Computed values

When WCoCuAl(110) (P4mm) (3.9 Å film) is calculated with LDA (remark: doubtful: it includes the strain energy of another functional's geometry), the specific surface energy is 2.41 J/m^2.
When α-cristobalite-like CO₂(001) (7.0 Å film) is calculated with PBE (remark: doubtful: it includes the strain energy of another functional's geometry), the specific surface energy is -0.40 J/m^2.
We ran r2SCAN on TaNb₃C₄ (Pm-3m) and found that its average volume per atom is 11.2 Å^3/atom.
When a sheet of ScSnSbTe4 (R3m) (1 layer) is calculated with LAK, the calculated E_g (direct) is 0.616 eV.
We ran CHGNet 0.3.0 (machine-learned potential) on ScLaBiFeO6 (R3) (remark: not the ground state) and found that its C44 is 47.38 GPa, its ω_max(Γ) of the simulation cell is 625.1 cm-1, its excess enthalpy over a mechanical mixture of R3 ScBi₂FeO₆ and R3 ScLa₂FeO₆ is 9.571 meV atom⁻¹, its Poisson's ratio (Hill) is 0.301, its polycrystalline longitudinal sound velocity is 4.829 km s⁻¹ and its isotropic aggregate V_S is 2.574 km s⁻¹.
When TiGeSi(110) (F222) (8.4 Å film) is calculated with optB88-vdW, the average DOS within approximately ±0.2 eV of the Fermi level is 0.573 states/eV per atom.
We ran PBEsol on Ta₂AsP (Imm2) and found that its cell length a is 3.353 Å, its unit-cell parameter b is 3.392 Å, its cell parameter along the c axis is 11.46 Å, its volumetric mass density is 11.92 g cm⁻³, its average nearest-neighbour interatomic distance is 2.538 Å and its shortest interatomic distance is 2.510 Å.
When rutile SnO₂(001) (4.9 Å film) is calculated with PET-OMAD-S (machine-learned potential), the specific surface energy is 2.13 J/m^2.